Simulation summary

tetragonal strontium stannate in I4/mcm, ε_biax = -3% in the (100) plane / DFT-r2SCAN / hole effective mass (harmonic mean over directions): 1.629 m₀ / energy relative to the unstrained structure: 26.57 meV atom⁻¹ / average in-plane normal stress (+ tensile, − compressive): -10.89 GPa
HfSiC2 in P63mc / WC / hole effective mass (harmonic mean over directions): 1.324 m₀
InSc2BN4 in I-4m2 / DFT-PBE / hole effective mass (harmonic mean over directions): 0.518 m₀
Pt2S3Se in P3m1 / PBE+D3(BJ) (remark: doubtful: the gap is so narrow that the bands may be inverted) / hole effective mass (harmonic mean over directions): 1.083 m₀
KPS3 in C2/m / rev-vdW-DF2 / hole effective mass (harmonic mean over directions): 1.865 m₀
Ga2Al2SbAs3 in Cm / DFT-PBE / hole effective mass (harmonic mean over directions): 0.097 m₀
HfZrTi2S8 in P2/m / optB88-vdW / hole effective mass (harmonic mean over directions): 0.617 m₀
ZnGeO2 in Cmc21, in the SnGeO2 lattice / vdW-DF-cx / hole effective mass (harmonic mean over directions): 1.888 m₀